{"compound": "Li2AgNbO4", "space_group": "P-6m2, no. 187", "method": "DFT (PBEsol)", "formation energy per atom [eV atom⁻¹]": -1.6}
{"compound": "AlB2-type ZrB2", "space_group": "P6/mmm", "method": "SCAN", "DOS near E_F (about ±0.2 eV) [states/eV per atom]": 0.095}
{"compound": "LuSiGeNbO8", "space_group": "I-4m2, no. 119", "system": "at the lattice parameters of LaSiGeNbO8", "method": "DFT (r2SCAN)", "electron effective mass [m₀]": 2.91}
{"compound": "CdSnO2", "space_group": "P4/nmm", "system": "at 0.5 GPa", "method": "PET-OMat-S+D3(BJ) (machine-learned potential)", "volume [Å³/atom]": 16}